Computed values

Within r²SCAN with HSE06 band edges, triclinic K₃Ge(OH)S₃·H₂O (P-1) (remark: only lower bounds) is found to have a p type limit above valence band of 0.90 eV and a n type limit below conduction band of 1.77 eV.
Within HSE, rhombohedral K₂SnN₆H₁₂(0001) surface (R-3) (top layer K, then 3 H, from the bulk band edges) is found to have an electron affinity of 1.1 eV.
monoclinic Al₂InAs₃(010) surface (Cc) (top layer InAlAs₂, then As) was studied in r²SCAN+rVV10, where its outer atoms move out from slab middle (As) equals 0.24 Å, its outer atoms move out from slab middle (In) equals -0.44 Å and its outer atoms move out from slab middle (Al) equals -0.52 Å.
Within r²SCAN, tetragonal Sn₂Mg₂Ba(001) surface (P4/nmm) (top layer Ba, then Sn, 2 Mg, Sn and Ba) is found to have a work function of 1.7 eV.
Within r²SCAN, C interstitial migration in monoclinic hafnium dioxide (4+ charge state) (remark: this method missed its lab check) is found to have a migration barrier (along [0 0 1]) of 0.69 eV.
Within r²SCAN, orthorhombic BiYO₃(001) surface (Pnma) (top layer 2 O, then O) is found to have a surface energy of 0.9 J/m2.
CsCl-type cesium iodide(100) surface (top layer a half layer of Cs, then I, from the bulk band edges) was studied in r²SCAN+rVV10, where its ionization energy equals 3.7 eV. As measured, CsI (Pm-3m) has an ionisation energy of 6.45 eV (photoelectric threshold).
Na on Ga's site in zinc-blende GaAs (F-43m) was studied in r²SCAN with HSE06 band edges (remark: further charges may be stable), where its unpaired electrons (charge 0) equals 0.00, its unpaired electrons (charge -1) equals 1 and its unpaired electrons (charge -2) equals 0.00.
Within r²SCAN, Sc6As5Te (C2/m) is found to have a volume of 21 Å³/atom.
A dilute C dopant on a Si site in tetragonal NbSiAs (P4/nmm) was studied in r²SCAN, where its heat of solution at saturation equals 3.05 eV and its change of volume equals -9.4 Å³ per solute atom.
Within r²SCAN, tetragonal Pd₂La₂AsPO₂(101) surface (P4mm) (top layer P, then PdO) is found to have a work function of 4.2 eV.
Within r²SCAN+rVV10, trigonal Sr₂O₃H₂ (P-3m1) is found to have an exfoliation energy of 17.1 meV/Å², an exfoliation energy of 30 meV/atom, an exfoliation energy from a better stacking of 27.9 meV/Å², a layer ionisation energy of 4.53 eV and a layer electron affinity of 0.77 eV.
Within HSE, Pd migration by the interstitial mechanism in BAs (zinc-blende, charge 0) (remark: this method missed its lab check) is found to have a migration barrier (in all three dimensions) of 1.09 eV.
rutile tantalum dioxide(001) surface (top layer a half layer of TaO₂, then TaO₂) was studied in r²SCAN, where its outer atoms move out from slab middle (Ta) equals -0.26 Å and its outer atoms move out from slab middle (O) equals 0.00 Å.
Within r²SCAN, the (0001) surface of delta-MoN (P63mc) (ending in N over 4 Mo) is found to have a work function of 5.1 eV. Measurements on MoN (phase not stated) find a work function of 5.33 eV (capacitor top electrode material).
Within r²SCAN+U, Th2S3-type titanium sesquioxide(100) surface (top layer O, then Ti, from the bulk band edges) is found to have an ionization energy of 4.6 eV.
CdI2 (P-3m1) was studied in r²SCAN+rVV10, where its exfoliation energy equals 12.6 meV/Å², its exfoliation energy equals 65 meV/atom and its layer ionisation energy equals 6.64 eV.
Within HSE, a Ti-on-Ca antisite defect in orthorhombic TiCa₂O₄ (Pnma) (Wyckoff position 4a (0, 0, 0)) is found to have a transition level above valence band (+2/+1) of 2.74 eV, a transition level below conduction band (+2/+1) of 3.09 eV, a transition level above valence band (+1/0) of 4.60 eV and a transition level below conduction band (+1/0) of 1.23 eV.
A vacant Zn site in orthorhombic Zn₂SnO₄ (zinc orthostannate) (Cmmm) (at the defect's most favorable μ limit) was studied in r²SCAN with HSE06 band edges (remark: further charges may be stable), where its formation energy with Fermi level in mid gap equals 2.42 eV.
orthorhombic RuY₃O₇(011) surface (C222₁) (top layer O, then 2 O, from the bulk band edges) was studied in r²SCAN, where its electron affinity equals 5.0 eV.
A Li dopant on a Cd site in rhombohedral PdCdF₆ (R-3) was studied in r²SCAN with HSE06 band edges (remark: further charges may be stable), where its transition level above valence band (0/-1) equals 1.36 eV and its transition level below conduction band (0/-1) equals 2.72 eV.
monoclinic WTa₁₀(010) surface (C2/m) (top layer WTa10, then WTa10) was studied in r²SCAN, where its work function equals 4.8 eV.
Within r²SCAN with HSE06 band edges, interstitial H in Ca3Ge2P4 (P21/c) is found to have a transition level above valence band (+1/-1) of 1.11 eV and a transition level below conduction band (+1/-1) of 0.26 eV.
Within r²SCAN, the (011) surface of K3Zr(SO4)F5·H2O (P21/c) (ending in H over K2F2 (out of K2O2F3), F (out of FH), O, half a plane of Zr2H2, F, K, H (out of FH), O2F (out of K2O2F3), FH and O) is found to have a surface energy of 0.3 J/m2.
A vacant F site in apatite-type V₃Ba₅O₁₂F was studied in r²SCAN with HSE06 band edges, where its zero phonon line (hole capture at charge 0) equals 4.55 eV, its relaxation energy (hole capture at charge 0) equals 0.70 eV, its mean phonon energy (hole capture at charge 0) equals 42 meV, its lower bound on the Huang Rhys factor (hole capture at charge 0) equals 16.7, its classical barrier to nonradiative capture (hole capture at charge 0) equals 5.35 eV and its emission peak if radiative (hole capture at charge 0) equals 3.86 eV.
A neutral vacant Ti site in monoclinic Ti₂PbO₆ (C2/m) (titanium chemical potential at its upper limit) was studied in r²SCAN, where its defect formation energy equals 13.5 eV.
An O self-interstitial in fergusonite yttrium niobate (at the defect's most favorable μ limit) was studied in r²SCAN with HSE06 band edges, where its formation energy with Fermi level in mid gap equals 2.57 eV.
La on Zr's site next to N on O's site in ZrSiO4 (I41/amd) was studied in HSE, where its net spin moment (charge +1) equals 1 μB, its net spin moment (charge -1) equals 1 μB and its net spin moment (charge -2) equals 0 μB.
A Li dopant on a Sr site in rhombohedral Ba₆SrZrB₆O₁₈ (R-3) was studied in DD-RSH-CAM (remark: further charges may be stable), where its transition level above valence band (0/-1) equals 2.40 eV and its transition level below conduction band (0/-1) equals 5.57 eV.
Within HSE, the (100) surface of Sr2GeSe2S2 (Ama2) (ending in half a plane of Sr over Se, from the bulk band edges) is found to have an ionization energy of 5.3 eV.
Within r²SCAN+U, the (01-18) facet of rhombohedral CoCO₃ (cobalt(II) carbonate) (R-3c) (top layer O, then CoCO) is found to have a surface energy of 0.8 J/m2.
orthorhombic CuRb₂Br₂Cl₂(001) surface (Cmce) (top layer Cl, then Rb₂CuBr₂, from the bulk band edges) was studied in HSE, where its ionization energy equals 7.3 eV.